Within r²SCAN, orthorhombic Ga6Fe6Y (010) (Immm) is found to have a surface energy of 1.6 J/m².